Computed values

V_O with 2 added H near the a-HfO2/a-SiO2 interface (0.3 angstroms inside the HfO2 (amorphous) from interface 1) was studied in r2SCAN (remark: one site in one model; a lower structure may be missing; the passivant doesn't stay bonded at the defect; a nearby site is lower; a lower state of another sort isn't counted; an unsure charge correction; not checked against measurements), where its energy gained by binding 2 separate interstitial H atoms from 4.0 Å into a-SiO2 (positive if bound), E_F at the top of the a-HfO2 valence band equals 0.31 eV.